compound; symmetry; case; method; remark; result
W₃Nb; No. 221; -; PET-OMat-S (machine-learned potential); without LO-TO splitting; highest zone-center phonon frequency 228 cm⁻¹
BN; No. 42; -; GFN1-xTB (tight binding); -; energy relative to the wurtzite structure 92.73 meV/atom
SiGe; P-3m1; +3.6% uniaxial strain along [0001]; r²SCAN; -; mean transverse strain -0.398 %
ScAlN₂; No. 115; on the lattice of GaAlN2; HSE; -; computed smallest direct gap 4.237 eV